First-principles data

formula  symmetry  system  theory  remark  result
trigonal ordered W0.5Mo0.5SeTe  P3m1, trigonal  neutral Li_i defect, 24-atom cell, chemical potentials of the pure elements  DFT (PBE)  doubtful: it includes the strain energy of another functional's geometry  E_f 0.38 eV
monoclinic ordered TiSi0.5Ge0.5  C2/m, monoclinic  -  DFT (PBE)  -  DOS within ~0.2 eV of EF 0.521 states/eV per atom